compound & symmetry & case & functional & cell volume per atom [Å3/atom] \\
\hline
Bi2Sb2Te3 & R-3m & - & rev-vdW-DF2 & 33.7 \\
Zn$_2$GaAsN$_4$ & I$\bar{4}$2m & - & r²SCAN & 11.3 \\
Cr$_3$O$_5$ & C2/c & - & HSE & 9.8 \\
Cu$_4$OI$_2$ & P222 & - & r2SCAN+rVV10 & 20.8 \\
K$_5$CdP$_2$I & P6$_3$/mmc & - & r²SCAN & 36.3 \\
SnS3 & P21/m & - & r2SCAN+rVV10 & 32.6 \\
Na$_3$TaS$_4$ & P$\bar{4}$2$_1$c & - & r2SCANh & 23.1 \\
In8As7P & F-43m & - & r2SCAN+rVV10 & 27.8 \\
RbCaScS$_3$ & P2$_1$/m & - & r2SCAN+rVV10 & 23.9 \\
ZrTa$_2$Ge$_3$ & P1 & - & r²SCAN & 17.5 \\
Al$_3$SbO$_6$ & R$\bar{3}$ & - & r2SCAN+rVV10 & 11.2 \\
BiGeNbSe6 & C2/c & - & r2SCAN+rVV10 & 27.1 \\
LiCu$_2$FeAl$_2$O$_6$ & R$\bar{3}$m & - & r2SCAN+U & 9.7 \\
GaAl$_2$MoTe$_6$ & P1 & - & r2SCAN+rVV10 & 30.3 \\
ScCr$_2$Zn & P4/nmm & - & r²SCAN & 15.7 \\
ScSbF$_6$ & C2 & - & r2SCAN+rVV10 & 16.1 \\
Rb2YSbSe2S2 & R-3m & - & vdW-DF3-opt2 & 28.6 \\
Ti$_2$Ni$_3$As$_4$ & Pm & - & r2SCAN+rVV10 & 14.8 \\
BaC & Amm2 & - & r2SCAN+rVV10 & 29.0 \\
Al$_2$MoSe$_4$ & C2/m & - & r2SCAN+rVV10 & 22.5 \\
PaNiAg$_4$ & Cmcm & - & r²SCAN & 17.6 \\
Zn$_2$AuSbO$_6$ & P2$_1$/c & - & r2SCAN+rVV10 & 11.5 \\
In$_2$Ge$_3$N$_4$ & C2/m & - & r²SCAN & 15.3 \\
Er2MoO5 & C2/m & - & r²SCAN & 12.8 \\
Mg3SnO & Pm-3m & - & r2SCAN+rVV10 & 16.3 \\
PdSi$_6$ & P2$_1$/m & - & r²SCAN & 18.9 \\
ordered Mg$_{0.5}$Cd$_{0.5}$GeP$_2$ & P222$_1$ & - & HSE & 22.2 \\
BaY$_2$TiO$_6$ & R3 & - & r²SCAN & 13.8 \\
NaAuNb$_4$Br$_4$F$_{24}$ & P$\bar{1}$ & - & rev-vdW-DF2 & 17.8 \\
MgZnBeS$_3$ & Pna2$_1$ & - & r2SCAN+rVV10 & 18.5 \\
MgSc$_2$TaS$_6$ & P$\bar{1}$ & treated as non-magnetic & r2SCAN+rVV10 & 20.3 \\
Li$_4$InO$_2$ & C2/m & - & r²SCAN & 11.1 \\